First-principles data

Crystal & Case & Theory & Remark & Transition level above valence band of amorphous InGaZn4O7 (+5/+4) [eV] \\
\hline
C_O with added H near the a-HfO2/a-InGaZn4O7 interface & distance from interface 1 into the amorphous InGaZn4O7: 6.2 Å & HISS & one site in one model; one charge is only metastable; includes a wider rearrangement of the stack; an unsure charge correction; the same calculation in HSE06 missed its lab check & 4.58 \\